Computed values

* B2 IrTm: r²SCAN (remark: 4f moments left out; the magnetic order is undecided) maximum local magnetic moment 0.08 μB, magnetization 0.02 T, magnitude of the spin polarization at the Fermi level 22 %, ferromagnetic stabilization energy relative to the lowest competing magnetic order 1 meV per magnetic atom
* orthorhombic Al₂Ag₃Ba in Cmcm: r²SCAN net spin moment 0.00 Bohr magnetons per atom
* monoclinic Sn₂Rb₂Te₃ in C2/c: an optimally tuned hybrid (PBE-based) tuned amount of Fock exchange in the short range 28.1 %, spread of the Wannier function used for tuning 3.61 Å²
* tetragonal Nb₃P in P4₂/n, (210) facet: r²SCAN surface energy 2.29 J/m^2
* monoclinic Zr₆As₂O in C2/m, (001) facet: GGA-PBEsol surface energy 1.97 J/m^2
* monoclinic TlB₁₅As₈P₈ in C2, (101̄) facet: r²SCAN surface energy 1.36 J/m^2
* V3SiC in Cmcm, (131) surface: r²SCAN surface energy 2.51 J/m^2
* rhombohedral CdTiB₂O₆ in R3̄: HSE06 calculated Eg^dir 4.66 eV, calculated band gap including spin-orbit coupling 4.51 eV, density 4.57 g/cm³, energy relative to competing phases 19 meV/atom
* La4Zn3Bi8 in I-42m: r2SCAN+rVV10 density 9.23 g/cm³, energy relative to competing phases 21 meV/atom, E_coh 3.53 eV/atom, electronic DOS g(EF) 0.26 per eV per atom
* orthorhombic Cu₃GdBa₂O₇: r²SCAN shear modulus μ 65 GPa, Young's modulus 166 GPa
* TiTaMo in Cm, no spin: r²SCAN density 10.75 g/cm³, E_coh 6.16 eV/atom, electronic DOS g(EF) 1.282 per eV per atom
* rhombohedral Sc₄N₃ in R3̄m: r²SCAN shear modulus μ 89 GPa, Young's modulus 221 GPa